DFT results

According to r2SCAN, ScAlF6 (Fm-3m) has an enthalpy of formation of -4.1 eV per atom.